Calculated properties

[HISS] an O vacancy with added 2 H near the interface of amorphous Al2O3 on bixbyite In2O3(001), 0.1 Å into the amorphous Al2O3 from interface 1 (remark: one site in one model; a metastable level in HSE06; the same calculation in HSE06 missed its lab check): transition level above valence band of bixbyite In2O3 (+1/0) = 1.60 eV